{"formula": "CoIrSr₂Si₂", "sg": "P-4m2", "case": "neutral Ir_Si, 24-atom supercell, referenced to the pure elements", "xc": "PET-MAD-S 1.6 (machine-learned potential)", "defect formation energy [eV]": 2.77}
{"formula": "ordered In₀.₅Ga₁.₅NAs", "sg": "Cmm2", "case": "Si_In, substitution level 1/4", "xc": "DFT (r2SCAN)", "lattice parameter a [Å]": 7.287, "unit-cell parameter b [Å]": 7.391, "cell length c [Å]": 5.126, "mean distance between the dopant and its 4 nearest neighbours [Å]": 2.064, "relative change in volume per atom [%]": -1.772}
{"formula": "La3Ag4Sn2Ge2", "sg": "C2/m", "xc": "DFT-PBEsol", "remark": "doubtful: it relaxed to a cell whose proportions differ from the given one's by over 8%", "enthalpy of formation [eV per atom]": -0.64}
{"formula": "AlPtMo₅Ti", "sg": "Pmm2", "case": "neutral Vac_Ti, periodic cell with 32 atoms", "xc": "DFT (r2SCAN)", "avg. 1NN radial relaxation around the defect (+ outward, − inward) [Å]": -0.028, "largest displacement of a host atom [Å]": 0.173}